{"compound": "low-density amorphous InGaZnO₄ (5.53 g/cm³)", "system": "O atom (bonded to 2 In and 1 Ga; 2.93 Å from the defect) at an O vacancy (charge +2; the missing O was bonded to 1 In and 3 Zn; nearest metals Zn at 2.1 Å, In at 2.2 Å, Zn at 2.7 Å, Zn at 2.8 Å and Ga at 3.3 Å)", "method": "LAK on r2SCAN geometries", "remark": "such values missed their lab check; a learned potential made the glass", "¹⁷O NMR quadrupolar coupling parameter C_Q [MHz]": 4.80}